Simulation summary

Within r2SCAN, a Zn atom (bonded to 4 O; 2.37 Å from the defect) at interstitial H (charge -1; as a hydroxyl; nearest metals Zn at 2.4 Å, Zn at 2.4 Å, Ga at 2.5 Å, In at 2.9 Å and Ga at 2.9 Å) in amorphous InGaZnO4 of low density (5.53 g/cm³) (remark: not checked against measurements; a learned potential made the glass; metals trap two of the electrons, and in HSE06 such forms are almost never as stable as charge +1; includes a lasting rearrangement of the glass; without the cell's charged background, about 0.2 eV higher per unit of positive charge; with the core hole its sign may differ) is found to have an initial-state chemical shift of the Zn 1s binding energy from its mean in the defect-free film of -0.08 eV and a Zn 1s binding energy shift without final-state effects, relative to the same atom in the absence of the defect of -0.48 eV.